First-principles data

With r2SCAN, we obtain for an In atom (bonded to 5 O at 2.04 to 2.22 Å) in underdense amorphous InGaZnO4 of density 4.75 g/cm³ (defect-free, quenched sample 5) (remark: such values missed their lab check, which had only other elements; a learned potential made the glass) a ¹¹⁵In NQCC (C_Q) of 140 MHz and an electric-field-gradient (EFG) asymmetry η of 0.68.